According to r2SCAN, S substituting for N in β-Si3N4 (q = -3, 3-fold coordinated N site, host N–Si bond lengths 1.73–1.74 Å) (remark: such values missed their lab check) has an average initial-state N 1s core-level shift (CLS, binding-energy scale) from pristine bulk for 2 atoms in the shell 2.6 Å from the defect center, lower in value of the shell's 2 environments of -2.19 eV, a N 1s BE(defective) − BE(pristine), initial state only, 2-atom mean for the higher-valued of 2 kinds of site at 2.6 Å from the defect centre of -1.81 eV, an initial-state N 1s core-level binding-energy shift relative to the perfect crystal (single atom 3.3 Å from the defect center, lower value of the 2 inequivalent sites at that distance) of -1.81 eV, an initial-state N 1s core-level binding energy shift relative to the pristine crystal for an atom 3.3 Å from the defect center (higher value of 2 inequivalent site types at that distance) of -1.69 eV, a N 1s XPS binding energy shift from the pristine host (initial-state approximation, one atom 3.4 Å away from the defect center) of -1.49 eV and an initial-state N 1s core-level binding-energy shift relative to the perfect crystal (single atom 3.5 Å from the defect center, lower value of the 2 inequivalent sites at that distance) of -1.44 eV. According to r2SCAN, Cl substituting for N in AlN (charge state 0) (remark: such values missed their lab check) has an initial-state EB(defective) − EB(pristine) for N 1s, averaged over 3 atoms 2.7 Å from the defect center of -0.17 eV, an initial-state EB(defective) − EB(pristine) for N 1s, averaged over 5 atoms 3.1 Å from the defect center of 0.14 eV, a N 1s XPS binding energy shift from the pristine host (initial-state approximation, one atom 3.2 Å away from the defect center) of 0.13 eV, an initial-state EB(defective) − EB(pristine) for N 1s, averaged over 3 atoms 3.9 Å from the defect center of -0.36 eV and a N 1s XPS binding energy shift from the pristine host (initial-state approximation, one atom 4.2 Å away from the defect center) of 0.97 eV. At the r2SCAN level, a N vacancy complexed with As substituting for N in GaN (charge state +3) (remark: such values missed their lab check) shows a N 1s XPS binding energy shift from the pristine host (initial-state approximation, one atom 2.9 Å away from the defect center) of 1.27 eV, an initial-state EB(defective) − EB(pristine) for N 1s, averaged over 2 atoms 3.5 Å from the defect center of 1.43 eV, a N 1s XPS binding energy shift from the pristine host (initial-state approximation, one atom 3.9 Å away from the defect center) of 1.50 eV, an initial-state EB(defective) − EB(pristine) for N 1s, averaged over 2 atoms 4.1 Å from the defect center of 1.35 eV and an initial-state EB(defective) − EB(pristine) for N 1s, averaged over 2 atoms 4.5 Å from the defect center of 1.29 eV. According to r2SCAN, an interstitial H atom in sinoite (Si2N2O) (charge state +1) (remark: such values missed their lab check) has a N 1s XPS binding energy shift from the pristine host (initial-state approximation, one atom 3.0 Å away from the defect center) of 0.80 eV, an O 1s XPS binding energy shift from the pristine host (initial-state approximation, one atom 3.3 Å away from the defect center) of 0.59 eV, an O 1s XPS binding energy shift from the pristine host (initial-state approximation, one atom 3.6 Å away from the defect center) of 1.06 eV and a N 1s XPS binding energy shift from the pristine host (initial-state approximation, one atom 3.7 Å away from the defect center) of 0.92 eV. At the r2SCAN level, an interstitial H atom in cubic BN (charge state -1) (remark: such values missed their lab check) shows an average initial-state N 1s core-level shift (CLS, binding-energy scale) from pristine bulk for 3 atoms in the shell 1.9 Å from the defect center, lower in value of the shell's 2 environments of -0.98 eV, a N 1s BE(defective) − BE(pristine), initial state only, 3-atom mean for the higher-valued of 2 kinds of site at 1.9 Å from the defect centre of -0.67 eV and a N 1s XPS binding energy shift from the pristine host (initial-state approximation, one atom 3.2 Å away from the defect center) of -1.94 eV.